Calculated properties

rMS-RPBEl run on NiCo2Te4 in I4_1/amd, #141, neutral antisite Co on the Ni sublattice (Co_Ni), relative to the pure elements, supercell of 28 atoms (remark: doubtful: it includes the strain energy of another functional's geometry) finished: defect formation enthalpy ΔHf = 0.8 eV
LDA run on Sb3Se4, neutral vacant Sb site (Va_Sb) (site 1 of 2) in a sheet, periodic cell with 28 atoms (remark: doubtful) finished: vacuum work function = 5.5 eV
r2SCAN+rVV10 run on Sr3V2O8 in R-3m, #166, Nb atom occupying a vanadium lattice site (Nb_V), sublattice concentration 1/4 finished: substitutional energy = 0.2 eV
SevenNet-0 (machine-learned potential) run on CoNi3Cu4 in P-4m2, #115, neutral antisite Cu on the Co sublattice (Cu_Co), relative to the pure elements, supercell of 32 atoms finished: defect formation enthalpy ΔHf = -0.4 eV
CAM-B3LYP run on BeCu2SiS4 in I-42m, #121, I atom occupying a S lattice site (I_S), sublattice concentration 1/20 finished: theoretical maximum gap around the Fermi energy = 3.967 eV, theoretical E_gap (HOMO-LUMO) = 3.967 eV, cell spin magnetic moment = 1 Bohr magnetons, largest atomic spin magnetic moment = 0.277 Bohr magnetons
MS1 run on BaCa2MgSe4 in Cmcm, #63, I atom occupying a Se lattice site (I_Se) (next to 2 Mg), 12.5% I doping finished: cell spin magnetic moment = 0.966 Bohr magnetons, largest atomic spin magnetic moment = 0.065 Bohr magnetons
r²SCAN run on CrRh2 in Cmcm finished: unit cell dimension a = 2.668 angstrom, b-axis length = 13.74 angstrom, unit cell dimension c = 4.231 angstrom, mass density = 11.04 g cm⁻³, average distance from each atom to its closest neighbor = 2.604 angstrom, closest atom–atom distance = 2.591 angstrom
HSE06 run on FrGaS2 in C2/c, #15 finished: theoretical direct band gap = 4.022 eV
HISS run on Mg5Pd4Ni(101) in P4/mmm, #123, film 11.8 angstroms in thickness (remark: doubtful: it includes the strain energy of another functional's geometry) finished: γ_surf = 1.5 J m⁻²
MACE-MPA-0 (machine-learned potential) run on Ni6AuZn5 in P2/m, #10 finished: softest optical mode frequency at q = 0 (negative if unstable) = 58.14 1/cm
r2SCAN+rVV10 run on OsTlOCl4 in C2/m, #12, isolated sheet, number of layers: 1 finished: cleavage energy = 0.3 J m⁻²
r2SCAN+rVV10 run on Ruddlesden–Popper Ba3Sn2O7, Bi atom occupying a Sn lattice site (Bi_Sn), sublattice concentration 1/4 (remark: doubtful) finished: cell spin magnetic moment = 0.375 Bohr magnetons, largest atomic spin magnetic moment = 0.075 Bohr magnetons